{"formula": "SiO on the Si-terminated (110) surface of Mo₃Si", "xc": "RPBE//rev-vdW-DF2", "remark": "the same calculation in rev-vdW-DF2 missed its lab check on binding energies", "harmonic free energy of adsorption at 10 Pa and 200 °C [eV]": -0.94, "harmonic free energy of adsorption at 10 Pa and 300 °C [eV]": -0.70, "harmonic free energy of adsorption at 10 Pa and 400 °C [eV]": -0.46}
{"formula": "MoC", "sg": "No. 187", "case": "1/3[11-20](0001) slip", "xc": "RPBE on r2SCAN geometries", "remark": "not checked against measurements", "unstable stacking fault energy γ_usf with relaxation only normal to the slip plane [mJ/m²]": 3488}
{"formula": "pristine anatase TiO₂(101)", "case": "Cl atom (bonded to Ti of the surface) of reacted MoOCl4 (split into Cl3MoO (on O and Ti) and Cl (on Ti)), θ = 0.86 nm⁻²", "xc": "r2SCAN+rVV10", "remark": "other products may be lower", "interatomic distance of the Cl-Ti bond (adsorbate to substrate) [Å]": 2.27, "vertical offset Δz from the highest non-H atom of the pre-adsorption surface [Å]": 1.6}
{"formula": "gaseous BCl(PH3)", "case": "name: chloro(phosphine)boron", "xc": "ωB97M-V//ωB97X-D3(BJ)", "remark": "a ground state's spin is unsure; the neutral has a lower form", "singlet-to-triplet electronic energy change [eV]": 0.52}